Formula	Case	Functional	Remark	Final-state (FS) bond length of the new Mo–O bond [Å]	Final-state (FS) bond length of the new Cl–W bond [Å]
amorphous WO₃ with 4.1 OH/nm² (model of the native oxide on W)	reaction MoO2Cl2 → MoO2Cl* + Cl*, 1.46 nm² cell	r2SCAN+rVV10	one patch of a glass that a learned potential made	1.84	2.32